Calculated properties

Within r2SCAN, the neutral carbon vacancy in tetragonal HfZr3CN3 (No. 99) (simulation box of 32 atoms) is found to have a mean outward shift of the defect site's first shell of neighbours of 0.057 Å and a largest shift of a host atom of 0.096 Å.